crystal	space group	case	method	B0 [GPa]
PtCoCa2N	P4/mmm	-	PBEsol	99
LuNaTe2	R-3m	-	PBEsol	33
Co4MnHf5	P4/mmm	-	PET-OMat-S (machine-learned potential)	147
Pd2Ge3	P63/mmc	-	PBEsol	121
GaCr	P4/nmm	-	HSE06	168
CS2	Cmce	at 4 GPa	r2SCAN+D3(BJ)	28
Sc2TlRbSe4	P-6m2	on the lattice of RbTlSc2S4	HSE06	73
AlBaTe2F	P4/mmm	-	PBEsol	53
Zr2SOH2Br2	Pm	-	MACE-MPA-0+D3(BJ) (machine-learned potential)	58
Li3BiO4	I4/mmm	-	SevenNet-0 (machine-learned potential)	79
TaBiSr2O6	C2/m	-	MACE-MPA-0+D3(BJ) (machine-learned potential)	128
Hf4Ir3Au	Pm	-	SevenNet-l3i5 (machine-learned potential)	135